DFT results

r²SCAN predicts that NbTa5Mo6 [Immm] has a N(E) within ~0.4 eV of EF of 0.730 states/eV per atom. GGA-PBEsol gives orthorhombic Cd3SnF2 [Cmcm, orthorhombic] (at 1 GPa) a N(E) within ~0.4 eV of EF of 0.198 states/eV per atom. r²SCAN gives tetragonal Fe5B2Si [I4/mcm, tetragonal] (+1.6% uniaxial strain along [100]) a N(E) within ~0.4 eV of EF of 0.541 states/eV per atom, a degree of spin polarisation around EF of -42.15 %, a largest local magnetic moment (spin contribution) of 2.596 Bohr magnetons, an E(ε) − E(0) of 2.067 meV atom⁻¹ and a longitudinal stress in uniaxial tension (+) or compression (−) of 4.080 GPa. GGA-PBEsol predicts that monoclinic Zr2Ti3Ge4 [P21/c, monoclinic] (+1.6% biaxial strain in the (001) plane) has a N(E) within ~0.4 eV of EF of 0.619 states/eV per atom, an E(ε) − E(0) of 7.330 meV atom⁻¹ and a mean in-plane normal stress in the tension-positive convention of 4.747 GPa. HSE06+D3(BJ) predicts that orthorhombic LuSe5 [Cmcm, orthorhombic] has a N(E) within ~0.4 eV of EF of 0.290 states/eV per atom. WC predicts that PdC2O4 [P21/c] (on the lattice of NiC2O4) has a N(E) within ~0.4 eV of EF of 0.284 states/eV per atom. LDA predicts that C6H14AgN4O12 [P-1] (+2% biaxial strain in the (001) plane) (remark: doubtful: the average over energy may be far from the value at the Fermi level itself, and can even change the other way) has a N(E) within ~0.4 eV of EF of 0.112 states/eV per atom. HSE predicts that Ti2FePd9 [P4/mmm] has a N(E) within ~0.4 eV of EF of 0.220 states/eV per atom, a degree of spin polarisation around EF of 1.09 % and a largest local magnetic moment (spin contribution) of 3.943 Bohr magnetons. GGA-PBEsol gives monoclinic Mn3Au11 [C2/m, monoclinic] a N(E) within ~0.4 eV of EF of 0.321 states/eV per atom, a degree of spin polarisation around EF of -11.30 % and a largest local magnetic moment (spin contribution) of 3.917 Bohr magnetons. OFR2 gives orthorhombic Co6Ga5Ge [Cmmm, orthorhombic] (spins ferromagnetic) a N(E) within ~0.4 eV of EF of 0.489 states/eV per atom, a degree of spin polarisation around EF of 33.56 % and a largest local magnetic moment (spin contribution) of 0.503 Bohr magnetons. GGA-PBEsol gives triclinic CoRh3Bi4P4 [P1, triclinic] (remark: doubtful: the average over energy may be far from the value at the Fermi level itself, and can even change the other way) a N(E) within ~0.4 eV of EF of 0.263 states/eV per atom. BEEF-vdW gives triclinic AgFe2GaTe4 [P1, triclinic] (remark: not the ground state) a N(E) within ~0.4 eV of EF of 0.853 states/eV per atom, a degree of spin polarisation around EF of -47.05 % and a largest local magnetic moment (spin contribution) of 2.876 Bohr magnetons. r²SCAN predicts that tetragonal In9SnBi2 [P4/mmm, tetragonal] (+1% biaxial strain in the (001) plane) has a N(E) within ~0.4 eV of EF of 0.494 states/eV per atom. r²SCAN gives orthorhombic PdAgCuO4 [Imma, orthorhombic] (+1% biaxial strain in the (001) plane) a N(E) within ~0.4 eV of EF of 0.447 states/eV per atom, an E(ε) − E(0) of 0.829 meV atom⁻¹ and a mean in-plane normal stress in the tension-positive convention of 1.283 GPa. HSE predicts that hexagonal ordered Mg6ZnIn1.5Ga0.5 [P-6, hexagonal] (+3% biaxial strain in the (10-10) plane) has a N(E) within ~0.4 eV of EF of 0.352 states/eV per atom, an E(ε) − E(0) of 9.346 meV atom⁻¹ and a mean in-plane normal stress in the tension-positive convention of 2.099 GPa. MVS gives Rh2CuNiAl2 [Cmcm] a N(E) within ~0.4 eV of EF of 0.545 states/eV per atom. HSE gives orthorhombic GdScCu4 [Pmna, orthorhombic] a N(E) within ~0.4 eV of EF of 0.533 states/eV per atom, a degree of spin polarisation around EF of 2.01 % and a largest local magnetic moment (spin contribution) of 7.184 Bohr magnetons. vdW-DF2 predicts that Ta2NiSi3 [Fmmm] has a N(E) within ~0.4 eV of EF of 0.540 states/eV per atom. optB88-vdW gives NbPdSi [Pnma] (-1.2% biaxial strain in the (010) plane) (remark: doubtful: the average over energy may be far from the value at the Fermi level itself, and can even change the other way) a N(E) within ~0.4 eV of EF of 0.575 states/eV per atom. GGA-PBEsol gives tetragonal Ca3Cu2O4Cl2 [I4/mmm, tetragonal] (+2% biaxial strain in the (100) plane, other dimensions held) a N(E) within ~0.4 eV of EF of 0.153 states/eV per atom, an E(ε) − E(0) of 5.112 meV atom⁻¹ and a mean in-plane normal stress in the tension-positive convention of 3.039 GPa. r²SCAN gives orthorhombic ordered Mo0.5W0.5TlO4 [Pmmm, orthorhombic] a N(E) within ~0.4 eV of EF of 0.283 states/eV per atom and a total-energy difference E − E(ordered Immm) of 13.46 meV atom⁻¹. GGA-PBEsol predicts that rhombohedral Ag4Co3IrTe8 [R-3m, rhombohedral] has a N(E) within ~0.4 eV of EF of 0.420 states/eV per atom. r²SCAN predicts that HT-TiPtGe [Pnma, orthorhombic] (-2.25% biaxial strain in the (001) plane, other dimensions held) (remark: doubtful: the average over energy may be far from the value at the Fermi level itself, and can even change the other way) has a N(E) within ~0.4 eV of EF of 0.365 states/eV per atom. LDA gives W4CoRhAl6 [P-3m1] a N(E) within ~0.4 eV of EF of 0.467 states/eV per atom. HSE predicts that GdAg2In [Fm-3m] has a N(E) within ~0.4 eV of EF of 0.299 states/eV per atom, a degree of spin polarisation around EF of -13.93 % and a largest local magnetic moment (spin contribution) of 7.149 Bohr magnetons. GGA-PBEsol gives orthorhombic Ir3Fe [Cmcm, orthorhombic] (-1% biaxial strain in the (001) plane) a N(E) within ~0.4 eV of EF of 1.080 states/eV per atom, a largest local magnetic moment (spin contribution) of 2.236 Bohr magnetons, an E(ε) − E(0) of 5.147 meV atom⁻¹ and a mean in-plane normal stress in the tension-positive convention of -6.159 GPa. HSE predicts that orthorhombic Pt2NiCu9 [Cmmm, orthorhombic] (+1.5% biaxial strain in the (001) plane) has a N(E) within ~0.4 eV of EF of 0.294 states/eV per atom. M06-SX predicts that trigonal TiSn2NbSe8 [P3m1, trigonal] has a N(E) within ~0.4 eV of EF of 0.132 states/eV per atom. GGA-PBEsol gives monoclinic Au3Ga3S3Te2Se [Cm, monoclinic] a N(E) within ~0.4 eV of EF of 0.256 states/eV per atom. r2SCAN+rVV10 gives orthorhombic ordered V2NbMo0.5W0.5Te8 [Amm2, orthorhombic] a N(E) within ~0.4 eV of EF of 0.394 states/eV per atom, a degree of spin polarisation around EF of 16.05 % and a largest local magnetic moment (spin contribution) of 1.293 Bohr magnetons. LDA predicts that rhombohedral In3Al4P4Bi3 [R3m, rhombohedral] (on the lattice of In3Al4P4Sb3) has a N(E) within ~0.4 eV of EF of 0.232 states/eV per atom. r²SCAN predicts that HfZrB [P2/m] (+1.6% biaxial strain in the (001) plane) has a N(E) within ~0.4 eV of EF of 0.561 states/eV per atom, an E(ε) − E(0) of 8.241 meV atom⁻¹ and a mean in-plane normal stress in the tension-positive convention of 4.890 GPa.